| Crystal | Space group | Theory | Atomic volume [A^3/atom] |
|---|---|---|---|
| Be$_3$Hg$_2$S$_3$Te$_2$ | R3m | hybrid DFT (HSE06) | 22 |